DFT results

We ran rMS-RPBEl on Al2CS (space group I-42d) (remark: doubtful: it includes the strain energy of another functional's geometry) and found that its E_f is -0.58 eV/atom.
When MnAu2Ag6 (space group C2/m) is calculated with DFT (PBEsol), the E_f is 0.02 eV/atom.
When Pt5Al (space group Cmmm) is calculated with r2SCAN+SOC, the E_f is -0.46 eV/atom.
We ran PET-OMat-S (machine-learned potential) on LiTiFePt (space group F-43m) and found that its E_f is -0.38 eV/atom.